Calculated properties

| crystal | space group | theory | B0 [GPa] |
|---|---|---|---|
| cubic NbCr | Pm-3m | rVV10 | 204 |
| BaSr2LaIn4 | I4/mmm | SevenNet-0 (machine-learned potential) | 29 |